Calculated properties

GeSi5N8 (Pm), +2% uniaxial strain along [010]; r²SCAN; volume 10.8 Å^3/atom
β-lead(IV) oxide, -2% uniaxial strain along [001]; PW91; frequency of the lowest Γ-point optical mode (negative values denote imaginary frequencies) -97.10 cm⁻¹
Nb2Cd3As4 (P-43m); r²SCAN; lattice parameter a 6.022 Å; calculated density 6.256 g/cc; average distance from each atom to its closest neighbor 2.584 Å
HfZrMo4 (F-43m), -2% uniaxial strain along [001]; GGA-PBE; volume 18.1 Å^3/atom
Na2InPb (F-43m); PBEsol+D3(BJ); formation energy -0.14 eV per atom
GaAlN2 (P3m1); SevenNet-0+D3(BJ) (machine-learned potential); relative energy vs. the Cm polymorph 4.60 meV per atom
GeC3O8 (C2), +1.5% biaxial strain in the (001) plane; GGA-PBEsol; m_e* 0.87 m₀
BaSrO2 (R-3m), -1.5% biaxial strain in the (0001) plane; HSEsol; computed smallest direct gap 3.910 eV
ScCu2GaO4 (P-3m1), at 3 GPa; GGA-PBEsol; volume 11.6 Å^3/atom
LiMn2S4 (Fd-3m); AM05; net spin moment 0.71 μB per atom
Co2Ni2GeSi3 (Pm), on the lattice of Co2Pt2GeSi3; GGA-PBE; electronic density of states near the Fermi level (within about 0.2 eV) 0.414 states/eV per atom
SnGeSi8 (R3m), -0.75% biaxial strain in the (0001) plane; PET-OMAD-S (machine-learned potential); energy relative to the unstrained structure 1.253 meV per atom; average of the two in-plane principal stresses (tension taken as positive) -1.264 GPa
Cr2ZrCN2 (I4mm); WC; computed energy gap 0.00 eV
Cu5NiSn2 (Pm), -0.8% uniaxial strain along [001]; LAK; electronic density of states near the Fermi level (within about 0.2 eV) 0.307 states/eV per atom
KTiSSe (Pmm2); GGA-PBEsol; net spin moment 0.25 μB per atom
MgS3 (Pmm2); GGA-PBEsol (remark: doubtful: the k-mesh, or the interpolation on it, may be too coarse); volume 18.1 Å^3/atom